Simulation summary

Compound & Symmetry & Theory & Result \\
\hline
RhPt8 & I4/mmm & r2SCAN & states at the Fermi level per eV per atom of its element (Rh 4d) 1.78; states at the Fermi level per eV per atom of its element (Pt 5d) 1.06 \\
K2AgCl3F & Immm & r2SCAN+rVV10 & volume 24.2 Å³ per atom \\
Pd2SnGe & P21/m & r2SCAN & states at the Fermi level per eV per atom of its element (Pd 4d) 0.18; states at the Fermi level per eV per atom of its element (Sn 5s) 0.079; states at the Fermi level per eV per atom of its element (Sn 5p) 0.28; states at the Fermi level per eV per atom of its element (Ge 4s) 0.091; states at the Fermi level per eV per atom of its element (Ge 4p) 0.30 \\
Mg4Sb2O9 & P-3c1 & r2SCAN & electron effective mass 0.39 electron masses \\
Ta2InC & P63/mmc & r2SCAN & volume 15.5 Å³ per atom \\
Fr4PtS & P4/mmm & r2SCAN shifted to the HSE06 gap & refractive index at 589 nm (across c) 2.43; refractive index at 589 nm (along c) 2.39 \\
Ti2Zn2Al7 & C2/m & r2SCAN & plasma frequency 4.23 eV; rms Fermi velocity 5.78 ×10⁵ m/s; resistivity times mean free path 17.5 ×10⁻¹⁶ Ω m²; lowest plasma frequency 2.99 eV; highest plasma frequency 4.81 eV; resistivity times mean free path along best axis 12.8 ×10⁻¹⁶ Ω m² \\
Ca3Pt4Ga7 & C2/m & r2SCAN & resistivity times mean free path along worst axis 35.0 ×10⁻¹⁶ Ω m² \\
YbRhAl & Pnma & r2SCAN & states at Fermi level with spin-orbit coupling 1.61 per eV per atom \\
YTi2Ni9 & P4/mmm & r2SCAN & absorption of a small sphere in water (400 to 700 nm) 8.3 μm²/μm³; absorption of a small sphere in water (700 to 1350 nm) 2.0 μm²/μm³ \\
Ti7Zn3 & C2/m & r2SCAN & largest spin moment within a sphere 0.71 μB \\
LiMnTiO4 & C2/c & r2SCAN+U & largest spin moment within a sphere 3.31 μB; mean spin splitting in the top 1 eV of filled states 0.117 eV; mean spin splitting in the bottom 1 eV of empty states 0.11 eV; best other order less best altermagnet -1.4 meV per magnetic atom \\
antifluorite potassium hexachloropalladate(IV) & - & r2SCAN & nearest neighbours (Pd–Cl) 2.33 Å; nearest neighbours (K–Cl) 3.45 Å \\
La2Rh4PdSn3 & P-4m2 & r2SCAN & states at the Fermi level per eV per atom of its element (La 5d) 0.42; states at the Fermi level per eV per atom of its element (La 4f) 0.068; states at the Fermi level per eV per atom of its element (Rh 4d) 0.52; states at the Fermi level per eV per atom of its element (Pd 4d) 0.18; states at the Fermi level per eV per atom of its element (Sn 5s) 0.085; states at the Fermi level per eV per atom of its element (Sn 5p) 0.40 \\
Hf4CN & I41md & r2SCAN & electrons per atom (filled shells, Hf 5d) 2.8; band centre from the Fermi level (filled shells, Hf 5d) -2.26 eV; electrons per atom (filled shells, C 2p) 3.3; band centre from the Fermi level (filled shells, C 2p) -3.51 eV; electrons per atom (filled shells, N 2p) 4.1; band centre from the Fermi level (filled shells, N 2p) -5.14 eV \\
Ba3Ag3Au & C2/m & r2SCAN & resistivity times mean free path along worst axis 35.3 ×10⁻¹⁶ Ω m² \\
C10H10BrClN2OS & P-1 & r2SCAN+rVV10 & elastic constant (C45) 0.9 GPa; elastic constant (C46) -1.2 GPa; elastic constant (C56) 0.9 GPa \\
Ba2ZnZrS5 & Cmc21 & r2SCAN+rVV10 & electrons per atom (filled shells, Ba 5p) 6.0; band centre from the valence band top (filled shells, Ba 5p) -11.83 eV; electrons per atom (filled shells, Zn 3d) 10; band centre from the valence band top (filled shells, Zn 3d) -5.96 eV; electrons per atom (filled shells, Zr 4d) 2.6; electrons per atom (filled shells, S 3p) 5.1 \\
C7H5NOS & P-1 & r2SCAN+rVV10 & mean Bader basin volume (C) 10.0 Å³; mean Bader basin volume (H) 5.7 Å³; mean Bader basin volume (O) 17.6 Å³; mean Bader basin volume (N) 14.1 Å³; mean Bader basin volume (S) 23.6 Å³ \\
K2NaRhH6 & P-3m1 & HSE06 & computed band gap 4.46 eV \\
Ra2CuWO6 & I4/mmm & r2SCAN & electron density of states mass 8.3 m_e; effective density of conduction states at 300 K 6e+20 per cm³; distance to the next conduction band of its spin 1.76 eV; hole mass 2.6 m_e; hole density of states mass 12 m_e; effective density of valence states at 300 K 1.1e+21 per cm³ \\
yttrium oxytelluride & I4/mmm & r2SCAN & electron density of states mass 3.6 m_e; effective density of conduction states at 300 K 1.7e+20 per cm³; distance to the next conduction band 1.38 eV; hole mass 0.46 m_e; hole density of states mass 2.9 m_e; effective density of valence states at 300 K 1.2e+20 per cm³ \\
K4(CO3)2·3H2O & C2/c & HSE06 & computed band gap 6.17 eV \\
CuAgSn4 & C2/c & r2SCAN & plasma frequency 5.15 eV; rms Fermi velocity 7.86 ×10⁵ m/s; resistivity times mean free path 15.8 ×10⁻¹⁶ Ω m²; lowest plasma frequency 3.94 eV; highest plasma frequency 6.44 eV; resistivity times mean free path along best axis 10.6 ×10⁻¹⁶ Ω m² \\